Calculations on N diffusion along the Σ5 (001) twist grain boundary in fcc Cu with r2SCAN meta-GGA (remark: this method missed its lab check; may depend on the cell's width) yield a diffusion activation energy along [310], including any defect formation of 0.48 eV, a diffusion activation energy along [-130], including any defect formation of 0.49 eV, a minimum activation energy over directions, referenced to bulk diffusion of -0.60 eV and an activation energy of the triple product sδD_gb minus that of bulk diffusion (easiest direction) of -1.26 eV. With rev-vdW-DF2, we obtain for the band of the Si-O stretch of O bonded to Hf and Si (mixed with the Hf-O stretch of O bonded to Hf and Si; one mode per cell) at the reacting site after the step O-HfCl3* + H2Se → O-HfCl2(SeH)* + HCl (earlier: HfCl4 binds at O-H and loses Cl as HCl) on hydroxylated (101) face of α-cristobalite SiO2 with 4.9 OH nm⁻² present as single silanols (1.6 nm² supercell) (remark: such values missed their lab check in r2SCAN+rVV10; the product may have lower forms) a harmonic vibrational wavenumber ν̃ of 994 cm⁻¹. Calculations on Ni substituting for Mg in MgO [Fm-3m] (ground-state configuration in each charge state) with DD-r²SCAN (remark: the supercell may bias an open shell's anisotropy; not checked against measurements) yield a minimum eigenvalue of the elastic dipole tensor P(q = +1), electron chemical potential at the VBM (positive for a defect that expands the host) of -3.6 eV, a second-largest principal value of the elastic dipole tensor P_ij at q = +1 with the Fermi level at the valence band edge (positive sign for expansion) of -3.6 eV and a highest elastic dipole principal value for the defect with charge +1, Fermi level at the top of the valence band (expansion positive) of 0.7 eV. With harmonic transition-state theory on RPBE//rev-vdW-DF2, we obtain for WO2Cl2* + Si* → WO2Cl* + SiCl* on Si-terminated tetragonal WSi2(112) with a Si precoverage of 14.5 per nm² (1.24 nm² surface supercell) (remark: the surface itself rearranges; the search may have missed a lower arrangement of the layer; only an estimate, as no saddle converged; may be too fast, as any rise to the separated fragments isn't counted) a log10 of the forward rate constant in s⁻¹ at 200 °C, per site at unit coverages of -1.8, a log10 of the forward rate constant in s⁻¹ at 300 °C, per site at unit coverages of 0.6 and a log10 of the forward rate constant in s⁻¹ at 400 °C, per site at unit coverages of 2.3. Calculations on an Y vacancy defect in cubic Y2O3 (at the Y site with 6 O neighbors (average distance 2.28 Å), spin moment 0 μB in the -1 charge state and 1 μB in the -2 charge state, with the -1 charge state in a metastable structure) with DD-r²SCAN (remark: one charge is never the lowest (negative U); a lower electronic state was found; one charge would lose its carrier to a band; the host also self-traps holes; such values missed their lab check) yield a vertical photoionization energy for hole emission from charge state -1 of 1.09 eV. Calculations on the band of the less bonded N-H stretch of hydrogen-bonded NH2 bonded to Hf and Si (one mode per cell) at the reacting site before the step N-H* + N-HfCl3* → (N)2HfCl2* + HCl (earlier: HfCl4 binds at N-H and loses Cl as HCl) on β-Si3N4(0001) with 6.0 NH2 and 6.0 NH per nm² (1.5 nm² cell) with rev-vdW-DF2 yield a mean internuclear distance r of the bonds taking part in the stretch of 1.027 angstrom. With r2SCAN meta-GGA, we obtain for an O vacancy with added N near the interface of HfO2 on GaN(0001) (0.8 Å into the amorphous HfO2 from interface 1, the Ga face, (0001), of GaN against HfO2) (remark: one site in one model; includes a wider rearrangement of the stack; not checked against measurements) a nitrogen binding energy (positive when bound, relative to the free atom) for a charge-conserving reaction at q = +1 of 4.37 eV, a nitrogen binding energy (positive when bound, relative to the free atom) for a charge-conserving reaction at q = 0 of 5.07 eV and an energy cost of removing the bound N as a free atom with E_F at the conduction band edge of GaN of 6.97 eV. Calculations on the reaction RhCp(CO)2* + O* → Rh(CO)2* + cyclo[CH(O)CHCHCHCH]* on Rh(211) with harmonic transition-state theory on RPBE//rev-vdW-DF2 (remark: the barrier may be far too high, as the path may not begin at the reactant's lowest pose) yield a log10 of the backward rate constant in site⁻¹ s⁻¹ at 300 °C and unit coverages of 2.8.